With r²SCAN, we obtain for Ca5ZnGa2 intermetallic (I4/mcm) a site moments (Zn) of 0.27 μB.
Calculations on NiPtTaO6 (nickel platinum tantalum oxide) (P42nm) with HSE06 yield a theoretical band gap of 0.00 eV.
With r²SCAN+rVV10, we obtain for C2H8N5O3P (P21/c) an electrons per atom (filled shells, O 2p) of 5.0, a band centre from the valence band top (filled shells, O 2p) of -4.33 eV, an electrons per atom (filled shells, N 2p) of 3.7 and a band centre from the valence band top (filled shells, N 2p) of -5.95 eV.
With r²SCAN, we obtain for AgW3O9F (Cc) an energy above hull of 8 meV/atom, a cohesive energy of 5.95 eV/atom, a density of 7.27 g/cm³ and a formation energy with spin-orbit coupling of -2.134 eV/atom.
Calculations on MgCoMn3O8 (C2/m) with r²SCAN+U yield an electrons per atom (filled shells, Co 3d) of 7.0, a band centre from the valence band top (filled shells, Co 3d) of -3.94 eV, an electrons per atom (filled shells, Mn 3d) of 4.8, a band centre from the valence band top (filled shells, Mn 3d) of -4.64 eV, an electrons per atom (filled shells, O 2p) of 5.0 and a band centre from the valence band top (filled shells, O 2p) of -3.92 eV.
With r²SCAN+rVV10, we obtain for KPmIn2I6 (potassium promethium indium iodide) (R3) a distance to the next valence band of 0.55 eV.
Calculations on C6H14N4O4S (C2/c) with r²SCAN + spin-orbit coupling yield a valence spin splitting of 0.00 meV, a valence spin splitting coefficient α of 0.00 eV Å, a conduction spin splitting of 0.00 meV and a conduction spin splitting coefficient α of 0.00 eV Å.
With r²SCAN, we obtain for RbIrF6 (R-3m) an energy above hull of 0.0 meV/atom, a cohesive energy of 3.79 eV/atom, a density of 4.97 g/cm³ and a formation energy with spin-orbit coupling of -2.170 eV/atom.
Calculations on LaAuZn2Ga intermetallic (Imm2) with r²SCAN yield a colour CIELAB (L*) of 80, a colour CIELAB (a*) of -1, a colour CIELAB (b*) of 7 and a colour CIELAB (C*) of 7.
With r²SCAN, we obtain for Nb4FeGe (P4/mcc) an electrons per atom (filled shells, Nb 4d) of 4.2, a band centre from the Fermi level (filled shells, Nb 4d) of -2.05 eV, an electrons per atom (filled shells, Fe 3d) of 6.7, a band centre from the Fermi level (filled shells, Fe 3d) of -2.47 eV, an electrons per atom (filled shells, Ge 4s) of 1.2 and a band centre from the Fermi level (filled shells, Ge 4s) of -9.56 eV.
Calculations on BaPt2Ga2 (P4/nmm) with r²SCAN yield a width of hyperbolic range of 0.00 eV and a mean interband ε2 from 800 to 2500 nm of 39.
Calculations on Rb2EuBr5 (Pnma) with r²SCAN+rVV10 yield a site moments (Eu) of 6.31 μB.
With r²SCAN, we obtain for CsGeO4Tl (P21/m) a distance to the next valence band of 0.03 eV.
With r²SCAN, we obtain for La16Al13 intermetallic (P-62m) a density of 5.21 g/cm³.
With r²SCAN, we obtain for La2Mg4NiCu intermetallic (Amm2) a plasma frequency of 2.93 eV, a rms Fermi velocity of 3.99 ×10⁵ m/s, a resistivity times mean free path of 24.4 ×10⁻¹⁶ Ω m², a lowest plasma frequency of 2.27 eV, a highest plasma frequency of 3.67 eV and a resistivity times mean free path along best axis of 16.4 ×10⁻¹⁶ Ω m².
Calculations on Y(NH3)5(BH4)3 (P63) with r²SCAN+rVV10 yield a nearest neighbours (N–H) of 1.02 Å, a nearest neighbours (H–B) of 1.21 Å and a nearest neighbours (N–Y) of 2.39 Å.
With r²SCAN+rVV10, we obtain for K8PuO6 (potassium plutonium oxide) (R-3) a mean Bader charge (K) of 0.69 e, a mean Bader charge (Pu) of 2.57 e and a mean Bader charge (O) of -1.25 e.
Calculations on C6H2F4 (C2/c) with HSE06 yield a theoretical least direct gap of 4.85 eV and a theoretical band gap with spin-orbit coupling of 4.85 eV.
Calculations on Sb2Se3TeY6 (C2/m) with r²SCAN+rVV10 yield a states at the Fermi level per eV per atom of its element (Y 4d) of 0.58, a states at the Fermi level per eV per atom of its element (Sb 5s) of 0.003, a states at the Fermi level per eV per atom of its element (Sb 5p) of 0.10, a states at the Fermi level per eV per atom of its element (Te 5s) of 0.005, a states at the Fermi level per eV per atom of its element (Te 5p) of 0.067 and a states at the Fermi level per eV per atom of its element (Se 4p) of 0.046.
With r²SCAN, we obtain for the 99Ru Mössbauer resonance in Ba2RhRuO6 (barium rhodium ruthenium oxide) (C2/m) a mean isomer shift against Ru metal of -0.09 mm/s.
Calculations on HO2Rh (Pmn21) with r²SCAN + spin-orbit coupling yield a r2SCAN gap with the coupling of 1.34 eV.
Calculations on Zr6IrZn5 intermetallic (Cmmm) with r²SCAN yield a mean interband ε2 from 800 to 2500 nm of 40.
With r²SCAN, we obtain for As2PSY4 (P2/m) an interband ε2 (0.5 eV) of 2.2, an interband ε2 (0.75 eV) of 0.58, an interband ε2 (1 eV) of 0.31, an interband ε2 (1.25 eV) of 0.23, an interband ε2 (1.5 eV) of 0.82 and an interband ε2 (2 eV) of 4.8.
With r²SCAN+rVV10, we obtain for SbSeY2 (Pmmn) a mean Bader basin volume (Y) of 16.5 Å³, a mean Bader basin volume (Sb) of 40.1 Å³ and a mean Bader basin volume (Se) of 33.3 Å³.